DFT results

rutile-type osmium(IV) oxide | PBEsol | D(E) averaged from about 0.2 eV below to about 0.2 eV above E_F 0.482 states/eV per atom
tungsten molybdenum tin telluride (WMo₂SnTe₈) in Pm, sheet, 1-layer | LDA | D(E) averaged from about 0.2 eV below to about 0.2 eV above E_F 0.453 states/eV per atom
ruthenium cobalt silicide (RuCoSi₂) in P2₁, (001) surface, 9.1 Å thin film | PBEsol | D(E) averaged from about 0.2 eV below to about 0.2 eV above E_F 0.469 states/eV per atom
PtHfSe₃Te in Pm | r2SCAN | D(E) averaged from about 0.2 eV below to about 0.2 eV above E_F 0.104 states/eV per atom
CoNi2Cu in P4mm, (110) surface, 7.1 Å film | LDA | D(E) averaged from about 0.2 eV below to about 0.2 eV above E_F 1.451 states/eV per atom | electron spin polarization in an energy window around E_F -72.73 % | maximum local spin moment 1.818 μ_B
thorium silicide (Th₃Si₂) in P4/mbm | PBEsol | D(E) averaged from about 0.2 eV below to about 0.2 eV above E_F 0.810 states/eV per atom
ditantalum boride (Ta₂B) in Pbcn, (001) surface, 5.6 Å thin film | PBE | D(E) averaged from about 0.2 eV below to about 0.2 eV above E_F 0.841 states/eV per atom
W₂Si₃Ge in Amm2, (010) surface, 4.6 Å thin film | PBE (remark: doubtful) | D(E) averaged from about 0.2 eV below to about 0.2 eV above E_F 0.783 states/eV per atom
tungsten molybdenum silicide (WMoSi₄) in C2/m, (100) surface, 11.8 Å thin film | PBEsol | D(E) averaged from about 0.2 eV below to about 0.2 eV above E_F 0.446 states/eV per atom
molybdenum chromium nitride (Mo₃CrN₄) in P-6m2 | r2SCAN (remark: doubtful) | D(E) averaged from about 0.2 eV below to about 0.2 eV above E_F 0.510 states/eV per atom
HfZr2CN2 in Immm | r2SCAN | D(E) averaged from about 0.2 eV below to about 0.2 eV above E_F 0.256 states/eV per atom
Ta₂CN in Imm2, (100) surface, 6.0 Å thin film | PW91 | D(E) averaged from about 0.2 eV below to about 0.2 eV above E_F 0.623 states/eV per atom